* ordered Hf2Sn0.5Ge0.5N (P-6m2): DFT (r2SCAN) n(Ge 4s) per atom summed over filled states 1.4, centre of gravity of the occupied Ge 4s states with respect to the Fermi energy -9.19 eV, n(Ge 4p) per atom summed over filled states 2.8, centre of gravity of the occupied Ge 4p states with respect to the Fermi energy -3.43 eV, n(N 2p) per atom summed over filled states 4.0, centre of gravity of the occupied N 2p states with respect to the Fermi energy -6.11 eV
* Fe3MnO16P4 (Pmn2_1): r2SCAN+U n(Mn 3d) per atom summed over filled states 4.9, manganese 3d band centre (filled states only, valence band top at zero) -3.30 eV, n(Fe 3d) per atom summed over filled states 5.6, iron 3d band centre (filled states only, valence band top at zero) -5.93 eV, n(P 3p) per atom summed over filled states 1.0, phosphorus 3p band centre (filled states only, valence band top at zero) -5.36 eV